DFT results

- PbAlLa (I4₁md, #109): LDA volume 26.8 Å³ per atom